Calculated properties

Ga1 La2 Ni1 (Amm2)
functional: DFT-r2SCAN
E_f: -0.4 eV atom⁻¹

Ce2SnS5 (Pbam)
functional: DFT-r2SCAN
calculated density: 5.23 g/cc
energy relative to competing phases: 10 meV/atom
cohesive energy: 4.94 eV atom⁻¹
density of states at the Fermi level: 0.46 per eV per atom

orthorhombic barium metasilicate
functional: DFT-r2SCAN
E_f: -3.2 eV atom⁻¹
observed: formation enthalpy = -1623.6 kJ/mol (298 K)

20 µm thick 2H-Al3GaN4 layer with a doping concentration of 4 × 10¹⁵ cm⁻³
functional: VASP (PBE)
reverse breakdown voltage V_BR: 5960 V
critical breakdown field: 3.84 MV/cm
log₁₀ of the tunnelling current density J_t at the breakdown voltage: -7.77 A/cm²
ionization threshold energy of holes: 4.68 eV

In1 Pt1 (Pnma)
functional: DFT-r2SCAN
calculated density: 13.82 g/cc
cohesive energy: 4.59 eV atom⁻¹
density of states at the Fermi level: 0.412 per eV per atom

Au2 Mg1 Sc1 (Fm-3m)
functional: r²SCAN+rVV10
net magnetic moment μ: 0.0 μB per atom

Ir3 La2 Li1 (P63/mmc)
functional: DFT-PBE
calculated density: 12.55 g/cc
cohesive energy: 5.90 eV atom⁻¹
density of states at the Fermi level: 0.60 per eV per atom

N1 O2 Pt1 Rh1 (P21/c)
functional: DFT-r2SCAN
calculated lowest direct bandgap: 0.80 eV

(001) Al2 Cu1 Te4 Tl1 surface (I-4m2), atoms: as cut
functional: HSE06, with the vacuum from r²SCAN+rVV10
ionization energy (HSE06): 2.96 eV
depth of the HSE06 conduction band minimum below the vacuum level: 1.70 eV

Ge1 S2 Th3 (I4/mmm)
functional: DFT-PBE
calculated density: 9.21 g/cc
energy relative to competing phases: 23 meV/atom
cohesive energy: 6.27 eV atom⁻¹
density of states at the Fermi level: 0.66 per eV per atom

Fe2 O5 Sr3 (Immm)
functional: r²SCAN+U
E_f: -2.5 eV atom⁻¹

NaLaTi2O6 (Pmc21)
functional: DFT-r2SCAN
E_f: -3.3 eV atom⁻¹

La1 Pb1 Sb1 Th1 (Pmm2)
functional: DFT-PBEsol
calculated density: 8.79 g/cc
density of states at the Fermi level: 0.28 per eV per atom

Ru: the Ru(0001) surface with 3 N and 2 H added, structure 40c61d
functional: our DFT code (PBEsol)
net change in energy since the start: -0.22 eV

Al3 B1 C3 (P63/mmc)
functional: a learned potential, on slabs that it relaxed and DFT didn't
⟨γ⟩_Wulff (MLIP-relaxed slabs, not DFT-relaxed): 2.00 J m-2
Wulff area fraction of the main facet family from slabs relaxed with a machine-learning potential but not with DFT: 69 %
Wulff shape flatness (MLIP-relaxed slabs, no DFT relaxation): 1
Wulff shape elongation (MLIP-relaxed slabs, no DFT relaxation): 1.44
sphericity of the equilibrium crystal shape from slabs relaxed with a machine-learning potential rather than DFT: 0.85

B1 Br4 K1 (P4/nbm)
functional: r²SCAN+U ΔSCF, scaled to measurement
lowest Eu²⁺ 4f–5d absorption energy: 3.23 eV

Nd1 P1 S1 (Pnma)
functional: DFT-r2SCAN
mean atomic volume: 22 Å3/atom

(001) As1 Mg1 Na1 surface (P4/nmm)
functional: r²SCAN+rVV10
ionization energy calculated with the slab's functional: 3.10 eV
electron affinity χ at the slab's level of theory: 1.39 eV

cubic GaN:Mg (N_Mg = 10^15.5 cm⁻³, T_growth = 750 °C, anion share = 1)
functional: VASP (PBEsol)
thermal ionisation energy of the acceptor: 0.127 eV

Cs2 S4 Zn3 (P42/mcm)
functional: DFT-r2SCAN
mean atomic volume: 26 Å3/atom

As1 Ba2 I1 (R-3m)
functional: r²SCAN+rVV10
calculated band gap: 1.4 eV

Cu1 F4 Mg1 (Cmmm)
functional: DFT-r2SCAN
highest magnetic moment on any atom: 0.80 Bohr magnetons
magnetization: 0.00 T
energy by which FM order is favored over the best competing order: -4 meV per magnetic atom

⅓ CN + ⅓ F + ⅓ P on the C face of 3C-SiC(111)
functional: DFT-PBEsol
remark: counted from the hydrogen-terminated face
surface stress change Δτ: -4.55 N/m

(10-12) Ag1 Ba1 P1 surface (P63/mmc)
functional: DFT-r2SCAN
ionization energy: 3.0 eV